DFT results

We ran HSE06 on the Hf6MnZn5 (001) surface (Immm) (6.8-Å-thick slab) and found that its near-Fermi-level density of states (DOS, window half-width ≈ 0.2 eV) is 0.839 states/eV per atom. When HfN4Ti4 (I4/m) is calculated with EV93, the near-Fermi-level density of states (DOS, window half-width ≈ 0.2 eV) is 0.489 states/eV per atom. We ran r2SCAN on the Ag2Cu4Pt (11-20) surface (R3m) (6.8-Å-thick slab) and found that its near-Fermi-level density of states (DOS, window half-width ≈ 0.2 eV) is 0.394 states/eV per atom. When the Ge2IrPd (100) surface (Pmn2_1) (7.3-Å-thick slab) is calculated with r2SCAN, the near-Fermi-level density of states (DOS, window half-width ≈ 0.2 eV) is 0.473 states/eV per atom. We ran r2SCAN on the Al3Fe4Si (110) surface (P4/mmm) (6.0-Å-thick slab) and found that its near-Fermi-level density of states (DOS, window half-width ≈ 0.2 eV) is 0.682 states/eV per atom, its spin polarization around the Fermi energy is -46.45 % and its maximum local spin moment is 2.448 μB. When the (100) surface of Zr6AuAg (I4/mmm) (4.5 Å film) is calculated with PBEsol, the near-Fermi-level density of states (DOS, window half-width ≈ 0.2 eV) is 1.292 states/eV per atom. We ran vdW-DF3-opt2 on the Al2MoRu3 (101) surface (P4/mmm) (8.5-Å-thick slab) and found that its near-Fermi-level density of states (DOS, window half-width ≈ 0.2 eV) is 0.760 states/eV per atom. When Co2CuAl4 (I4/mmm) is calculated with r2SCAN+rVV10, the near-Fermi-level density of states (DOS, window half-width ≈ 0.2 eV) is 0.648 states/eV per atom. We ran HSE06 on the B3Os2 (10-10) surface (P6_3/mmc) (7.6-Å-thick slab) and found that its near-Fermi-level density of states (DOS, window half-width ≈ 0.2 eV) is 0.237 states/eV per atom. We ran PBEsol on the CoNi (11-20) surface (P-6m2) (4.9-Å-thick slab) and found that its near-Fermi-level density of states (DOS, window half-width ≈ 0.2 eV) is 1.429 states/eV per atom, its spin polarization around the Fermi energy is -76.08 % and its maximum local spin moment is 1.977 μB. When Cr2ScTe4 (C2/m) is calculated with r2SCAN, the near-Fermi-level density of states (DOS, window half-width ≈ 0.2 eV) is 0.381 states/eV per atom, the spin polarization around the Fermi energy is 87.18 % and the maximum local spin moment is 3.219 μB. We ran r2SCAN on the (10-11) surface of KRuO3 (R-3m) (13.4 Å film) and found that its near-Fermi-level density of states (DOS, window half-width ≈ 0.2 eV) is 0.484 states/eV per atom. When the BaIn5Y4 (110) surface (P4/mmm) (10.7-Å-thick slab) is calculated with SOGGA, the near-Fermi-level density of states (DOS, window half-width ≈ 0.2 eV) is 0.763 states/eV per atom. We ran HSE06 on the InMg5 (10-10) surface (R32) (4.7-Å-thick slab) and found that its near-Fermi-level density of states (DOS, window half-width ≈ 0.2 eV) is 0.476 states/eV per atom. When the FeNi2 (110) surface (I4/mmm) (7.0-Å-thick slab) is calculated with r2SCAN+rVV10, the near-Fermi-level density of states (DOS, window half-width ≈ 0.2 eV) is 0.872 states/eV per atom, the spin polarization around the Fermi energy is -67.21 % and the maximum local spin moment is 3.221 μB. We ran PBEsol on the MgPdRhSc (110) surface (F-43m) (8.9-Å-thick slab) (remark: doubtful) and found that its near-Fermi-level density of states (DOS, window half-width ≈ 0.2 eV) is 0.482 states/eV per atom. We ran r2SCAN on the (110) surface of Ag7Al3 (Pmm2) (4.7 Å film) (remark: doubtful) and found that its near-Fermi-level density of states (DOS, window half-width ≈ 0.2 eV) is 0.304 states/eV per atom. When Nb4ZnSnC2 (P-6m2) is calculated with PBEsol, the near-Fermi-level density of states (DOS, window half-width ≈ 0.2 eV) is 0.493 states/eV per atom, the isotropic shear modulus μ (Hill approximation) is 98.58 GPa, the isotropic Young's modulus in the Voigt–Reuss–Hill (VRH) scheme is 248.8 GPa, the second-order elastic constant C11 is 311.9 GPa, the second-order elastic constant C12 is 99.82 GPa and the second-order elastic constant C13 is 120.8 GPa. We ran HSE06 on the FeIr2Rh (100) surface (I4/mmm) (5.7-Å-thick slab) and found that its near-Fermi-level density of states (DOS, window half-width ≈ 0.2 eV) is 0.715 states/eV per atom, its spin polarization around the Fermi energy is 6.08 % and its maximum local spin moment is 3.683 μB. We ran HISS on CaGa4NiPd2 (R-3m) and found that its near-Fermi-level density of states (DOS, window half-width ≈ 0.2 eV) is 0.271 states/eV per atom. When the Rh3Ta (0001) surface (R-3m) (4.4-Å-thick slab) is calculated with r2SCAN+SOC, the near-Fermi-level density of states (DOS, window half-width ≈ 0.2 eV) is 1.019 states/eV per atom. We ran HSE06 on RuSc2Zn2 (I4/mmm) (remark: doubtful) and found that its near-Fermi-level density of states (DOS, window half-width ≈ 0.2 eV) is 0.243 states/eV per atom. We ran AM05 on the Co5Cu2 (100) surface (Immm) (4.9-Å-thick slab) and found that its near-Fermi-level density of states (DOS, window half-width ≈ 0.2 eV) is 1.073 states/eV per atom and its maximum local spin moment is 1.866 μB. We ran LDA on the BiCsN (110) surface (C2/m) (9.2-Å-thick slab) (remark: doubtful) and found that its near-Fermi-level density of states (DOS, window half-width ≈ 0.2 eV) is 0.392 states/eV per atom.